Computed values

ZrLa2CaO6 [R-3] / DFT (r2SCAN) / electrons per atom (filled shells, O 2p): 4.9 / band centre from the valence band top (filled shells, O 2p): -1.46 eV
AlIrCaSi2 [I-4m2] / DFT (r2SCAN) / colour CIELAB (L*): 76 / colour CIELAB (a*): 1 / colour CIELAB (b*): 3 / colour CIELAB (C*): 3
Al3LaSrO7 [Cmm2] / DFT (r2SCAN) / electrons per atom (filled shells, O 2p): 5.2 / band centre from the valence band top (filled shells, O 2p): -1.70 eV
Ag3Y3La2 [Immm] / DFT (r2SCAN) (remark: metallic, and in good metals electrons carry most of the heat) / bulk over shear modulus: 2.99 / longitudinal sound speed: 3.36 km/s / transverse sound speed: 1.62 km/s / mean sound speed: 1.82 km/s / Debye temperature: 180 K / minimum lattice thermal conductivity: 0.41 W/(m K)
Al6ZnRu5 [Immm] / DFT (r2SCAN) / interband ε2 (3 eV): 11 / interband ε2 (5 eV): 6.1
Au8PtPd2 [C2/m] / DFT (r2SCAN) / states at Fermi level with spin-orbit coupling: 0.31 per eV per atom
Al4Au8Y [I4/mmm] / DFT (r2SCAN) / interband ε2 (0.5 eV): 105 / interband ε2 (0.75 eV): 54 / interband ε2 (1 eV): 53 / interband ε2 (1.25 eV): 34 / interband ε2 (1.5 eV): 25 / interband ε2 (2 eV): 18
CdHgOSe [Pca2_1] / DFT (r2SCAN) / field gradient Vzz (Se): 12.5 ×10²¹ V/m² / field gradient's asymmetry (Se): 0.20
MgMnSn4 [I4/mcm] / DFT (r2SCAN) / resistivity times mean free path along worst axis: 18.4 ×10⁻¹⁶ Ω m²
Pt4SrBa2Sb3 [P-4m2] / r2SCAN+rVV10 / states at the Fermi level: 0.42 per eV per atom
TiFe2Te3 [P2_1/m] / hybrid DFT (HSE06) / calculated band gap: 0.0 eV
La2CF [R-3m] / DFT (r2SCAN) (remark: metallic, and in good metals electrons carry most of the heat) / bulk over shear modulus: 1.87 / longitudinal sound speed: 4.59 km/s / transverse sound speed: 2.57 km/s / mean sound speed: 2.86 km/s / Debye temperature: 316 K / minimum lattice thermal conductivity: 0.74 W/(m K)
Fe2Rb2Cl7 [C2/m] / r2SCAN+U+rVV10 / calculated band gap: 1.0 eV
Cd2K3Cl7 [I4/mmm] / r2SCAN+rVV10 / distance to the next valence band: 0.04 eV
CaPtZn [P-62m] / DFT (r2SCAN) / permittivity at 633 nm (ε1): -11 / permittivity at 633 nm (ε2): 18
NiMgF6 [R-3m] / r2SCAN+U+rVV10 / distance to the next valence band: 0.13 eV
RaSr2OsO6(O2) [P2/m] / DFT (r2SCAN) / hole mass (at 18° from a): 3.9 m_e / hole mass (along b): 4.8 m_e / hole mass (at 18° from the normal to the ab plane): 6.2 m_e
MnUO4 [Cmmm] / r2SCAN+U / energy of formation: -2.9 eV per atom
In3Nb4Y2C3 [C2/c] / DFT (r2SCAN) / energy of formation: -0.6 eV per atom
ZnPtIrMg [F-43m] / DFT (r2SCAN) / volume: 14 Å³ per atom
Zn6AuHf2 [P-3m1] / DFT (r2SCAN) / colour CIELAB (L*): 79 / colour CIELAB (a*): 1 / colour CIELAB (b*): 6 / colour CIELAB (C*): 6
GaZn4Ni15 [P4/mmm] / DFT (r2SCAN) / field gradient Vzz (Ga): -0.34 ×10²¹ V/m² / field gradient's asymmetry (Ga): 0.00 / quadrupole coupling size (Ga): 1.40 MHz / highest NQR line (Ga): 0.701 MHz
PdCdK2F6 [Fm-3m] / DFT (r2SCAN) / electron density of states mass: 2.0 m_e / effective density of conduction states at 300 K: 7e+19 per cm³ / distance to the next conduction band of its spin: 0.34 eV / hole mass: 1.2 m_e / hole density of states mass: 2.5 m_e / effective density of valence states at 300 K: 9.9e+19 per cm³
calcium hexafluorosilicate [Fm-3m] / DFT (r2SCAN) / distance to the next valence band: 0.00 eV